Computed values

r²SCAN gives Sn3Al2Ir3Os3Ta5Li2 (space group C2, No. 5) a shear modulus of 101 GPa and a Young's modulus of 260 GPa. r²SCAN gives ZrAgKSeS2 (space group P21/m, No. 11) a high-frequency dielectric constant ε∞ (r2SCAN) of 6.34.